fluorinated (1̄11) facet of m-ZrO₂ carrying 18.0 F per square nanometre, top Zr atom (originally bonded to 6 F; already out on the surface, 6.4 Å from its lattice site) carrying 2 tfac (the surface has 2 F fewer; tfac = trifluoroacetylacetonate), restructured surface, 1.33 nm² supercell
functional: r²SCAN+rVV10
remark: crowded by its periodic images; the surface has many rebuilt forms, and lower ones may exist; the surface is metastable, as it has a lower form
Bader charge of the Zr atom: 2.79 e
sum of the Bader charges of the ligands: -1.15 e
outward atomic displacement of Zr: -0.08 Å
shortest zirconium–surface bond length: 2.11 Å
number of unbroken bonds between the Zr atom and the surface: 3

Zr on Mo's site beside an adatom of H in free-standing monolayer 2H-MoSe2
functional: HSE
remark: the same atoms are lower as another defect; such sites, shapes and spins missed their lab check
Bader charge on Zr (q = 0): 1.77 e
nearest-neighbor H–Se distance in charge state 0: 1.57 Å
Bader charge on H (q = 0): -0.09 e
total spin magnetisation (q = -1): 0.0 Bohr magnetons
nearest-neighbor Zr–H distance in charge state -1: 2.05 Å
Bader charge on Zr (q = -1): 1.75 e